Calculated properties

| Compound | Symmetry | Case | Theory | Share of the lattice thermal conductivity that is tunnelling between modes at 300 K by the Boltzmann equation in r2SCAN, with one element's mass changed [%] | Share of the heat-carrying phonons' scattering that is by four-phonon collisions at 300 K by the Boltzmann equation in r2SCAN, with one element's mass changed [%] | Free path beyond which half of the heat is carried at 300 K by the Boltzmann equation in r2SCAN, with one element's mass changed [nm] | Lattice thermal conductivity along a at 300 K by the Boltzmann equation in r2SCAN, with one element's mass changed [W/(m K)] | Lattice thermal conductivity along b at 300 K by the Boltzmann equation in r2SCAN, with one element's mass changed [W/(m K)] | Lattice thermal conductivity along c at 300 K by the Boltzmann equation in r2SCAN, with one element's mass changed [W/(m K)] |
|---|---|---|---|---|---|---|---|---|---|
| MgHgO2 | R-3m | temperature: 300, mass of: Mg, mass: 175.0 | Boltzmann equation in r2SCAN, with Mg's mass set to 175 | 0.78 | 11.8 | 54.2 | 12.45 | 12.45 | 25.60 |
| SnMgCu₂Te₄ | I-42m | temperature: 300, mass of: Te, mass: 32.0 | Boltzmann equation in r2SCAN, with Te's mass set to 32 | 1.42 | 20.2 | 139.9 | 7.23 | 7.23 | 6.26 |